[PW91] ordered InTe0.5Se0.5, freestanding sheet, strained +2% along both in-plane axes: strain energy = 5.238 meV per atom, average in-plane stress σ_2D (+ tensile, − compressive) = 1.036 N/m
[r²SCAN] CdMn3Se4 (P3m1), +2.4% biaxial strain in the (0001) plane: magnetic moment = 1.88 μ_B/atom